Simulation summary

LAK gives Hf3TiC4 in Cmmm a DOS within ~0.2 eV of EF of 0.115 states/eV per atom.